| Crystal | Space group | Functional | Heat of formation [eV per atom] |
|---|---|---|---|
| As$_{2}$BaInK | C2/m | r2SCAN+rVV10 | -0.8 |
| Au$_{4}$LaPd$_{2}$ | I4/mmm | r²SCAN | -0.6 |
| Cl$_{8}$NpPbTl$_{2}$ | P2/m | r2SCAN+U | -1.6 |
| Ca$_{2}$InIr$_{2}$Sn$_{3}$ | Cm | r²SCAN | -0.6 |
| NiSn$_{3}$Y$_{3}$ | C2/m | r²SCAN | -0.8 |
| Mo$_{4}$Nb$_{2}$W$_{3}$ | P-3m1 | r²SCAN | -0.1 |
| F$_{6}$Fr$_{2}$Ru | P-3m1 | r²SCAN | -2.6 |
| NpO$_{4}$Rb$_{2}$ | I4/mmm | r²SCAN | -2.7 |